DFT results

PBEsol on r2SCAN geometries gives Li_i diffusion in Hf (space group P63/mmc) (remark: not checked against measurements) a dissolution energy of Li at the rate-limiting saddle point (reference: bulk lithium) of 3.08 eV.